Calculated properties

We ran r²SCAN-D4/SMD//B3LYP-D4 on the aqueous cleavage of the Ge-O bond of GeF3-OSiH3 (a cluster model of SiGe's oxide) by H2O2 (keeping its O-O bond) (3 further explicit waters, etchant at 1 mol/L, associative path) (remark: this method missed its lab check) and found that its ΔG‡(25 °C, largest rise from reactants or any earlier minimum, incl. off-path) is 45.9 kJ mol⁻¹ and its base-10 logarithm of the per-bond Eyring rate in s⁻¹ at 25 °C and an etchant concentration of 1 mol L⁻¹ is 4.8.
When the aqueous cleavage of the Si-O bond of Si(OSiH3)2(CH3)-OSiH3 (a cluster model of a low-k organosilicate) by F⁻ with NH4⁺ (3 further explicit waters, etchant at 1 mol/L, its parts already together, associative path) is calculated with ωB97M-V/C-PCM//B3LYP-D4 (remark: this method missed its lab check), the effective activation Gibbs energy at 25 °C (maximum rise above the lowest preceding minimum, reactants included) is 81.8 kJ mol⁻¹ and the log10 of the per-bond transition state theory rate in s⁻¹ at 25 °C with 1 M preformed etchant complex is -1.5.
We ran r²SCAN-D4/SMD//B3LYP-D4 on the cleavage of the Ge–H bond in the GeH₂(SiH₃)–H cluster model of SiGe by OH⁻ in aqueous solution (explicit solvation by 3 further H2O, 1 mol dm⁻³ etchant, direct mechanism involving no adduct, as an alternative to the lowest route found) (remark: this method missed its lab check; ωB97M-V's barriers for Ge and SiGe are far above those from measured etch rates) and found that its effective activation Gibbs energy at 25 °C (maximum rise above the lowest preceding minimum, reactants included) is 120.0 kJ mol⁻¹.
When the aqueous-phase attack of the OH⁻ ion that cleaves the Si–N bond of Si(NH₂)₃-NHSi(OH)₃ (a cluster representing silicon nitride) (extra explicit waters: 3, etchant: 1 M, mechanism: associative) is calculated with ωB97M-V/SMD//B3LYP-D4 (remark: this method missed its lab check; ωB97M-V's Si-N barriers are far below those from measured etch rates), the effective activation Gibbs energy at 25 °C (maximum rise above the lowest preceding minimum, reactants included) is 53.6 kJ mol⁻¹, the base-10 logarithm of the per-bond Eyring rate in s⁻¹ at 25 °C and an etchant concentration of 1 mol L⁻¹ is 3.4 and the decimal logarithm of the second-order Eyring rate coefficient per bond in dm³ mol⁻¹ s⁻¹ at 25 °C and infinite dilution is 4.3.
When the aqueous cleavage of the Zn-O bond of Zn(OH)(H2O)2-OGa(OH)2(H2O) (a cluster model of an oxide of In, Ga, Zn or Sn, such as IGZO or ITO) by oxalic acid (3 further explicit waters, etchant at 1 mol/L, a path on which the metal first binds the new group) is calculated with ωB97M-V/C-PCM//B3LYP-D4 (remark: this method missed its lab check; the metal has fewer neighbors than in many solids, so may react far more easily than its film; the metal may hold too few waters; ωB97M-V's barriers on metals are below measured ones; forms with a further bridge, which can be much lower, were left out), the effective activation Gibbs energy at 25 °C (maximum rise above the lowest preceding minimum, reactants included) is 25.1 kJ mol⁻¹ and the base-10 logarithm of the per-bond Eyring rate in s⁻¹ at 25 °C and an etchant concentration of 1 mol L⁻¹ is 8.4.
When the cleavage of the B–N bond by aqueous HF₂⁻ in the B(OH)₂-NHSiH₃ cluster model of SiBN (plus 3 explicit H2O, etchant conc. 1 M, proceeding associatively on a path other than the lowest found) is calculated with DLPNO-CCSD(T)/CBS//B3LYP-D4 plus ωB97M-V/SMD solvation (remark: this method missed its lab check), the effective activation Gibbs energy at 25 °C (maximum rise above the lowest preceding minimum, reactants included) is 93.0 kJ mol⁻¹.
When the aqueous cleavage of the Al-N bond of [Al(OH)3-NH2]⁻ (a cluster model of AlN in an alkali) by water (microsolvated by 3 additional waters, hydrolysis in pure water) is calculated with ωB97M-V/C-PCM//B3LYP-D4 (remark: this method missed its lab check; the metal has fewer neighbors than in many solids, so may react far more easily than its film; the metal may hold too few waters; ωB97M-V's barriers on metals are below measured ones), the effective activation Gibbs energy at 25 °C (maximum rise above the lowest preceding minimum, reactants included) is 0.0 kJ mol⁻¹ and the log10 of the reaction rate per bond in 1/s from the Eyring equation for pure water at 25 °C is 12.8.
We ran LC-ωPBE-D3(BJ)/SMD//B3LYP-D4 on the splitting of the Si–Si linkage in Si(SiH₃)(OH)₂-SiH₃ (a molecular model of silicon) by the combined action of HF and ethanoic acid in water (3 additional explicit water molecules, 1 M preassociated etchant, associative pathway) (remark: this method missed its lab check) and found that its effective activation Gibbs energy at 25 °C (maximum rise above the lowest preceding minimum, reactants included) is 82.0 kJ mol⁻¹ and its log10 of the per-bond transition state theory rate in s⁻¹ at 25 °C with 1 M preformed etchant complex is -1.6.